| formula | system | theory | remark | result |
|---|---|---|---|---|
| bare monoclinic HfO2(-111) | Ta atom (bonded to 5 Cl, and to O of the surface) of intact adsorbed TaCl5, coverage 0.76 per nm² | r²SCAN ΔSCF on r²SCAN+rVV10 geometries | not checked against measurements; less sure for a transition metal in a compound | Ta 4f7/2 chemical shift referenced to the tantalum atom bonded to 5 Cl in the free TaCl5 molecule -1.76 eV; initial-state contribution to the Ta 4f7/2 core-level shift relative to Ta bonded to 5 Cl in gas-phase TaCl5 -0.49 eV; final-state component ΔE_final of the Ta 4f7/2 shift from Ta bonded to 5 Cl in TaCl5 gas -1.27 eV |
| hydroxylated α-cristobalite SiO2(101) with 4.9 single silanols per nm² | reaction O-H* + Fe(iPr-amd)2 → O-Fe(iPr-amd)* + HiPr-amd (first ligand exchange; iPr-amd = N,N'-diisopropylacetamidinato), 1.63 nm² cell | ωB97M-V//r²SCAN+rVV10 | r2SCAN+rVV10 missed its lab check on barriers | E_a from the adsorbed state 0.20 eV; ΔE‡ measured from the infinitely separated reactants -1.21 eV; reverse activation energy from the adsorbed products 0.98 eV; effective energy barrier including the desorption step (largest climb from any state to any later state) 1.53 eV |